Q: What does GGA-PBEsol give for Ba2CaAl (P4mm, #99) (at the lattice parameters of Sr2CaAl)?
A: The electronic density of states near the Fermi level (within about 0.2 eV) is 1.201 states/eV per atom, the mean Fermi speed is 2.749 10⁵ m/s, the intraband plasma frequency ωp (isotropic average) is 3.001 eV, the Drude ħω_p (ab-plane component) is 3.426 eV, the c-axis Drude plasma frequency is 1.883 eV and the product of resistivity and electron mean free path, averaged over directions is 19.51 10⁻¹⁶ Ω m².

Q: What does LAK give for SrZn2InSi (I4mm, #107)?
A: The electronic density of states near the Fermi level (within about 0.2 eV) is 0.210 states/eV per atom.